Calculated properties

1. CaPtSn (P-62m): r2SCAN worst-axis ρ_0λ 23.3 ×10⁻¹⁶ Ω m²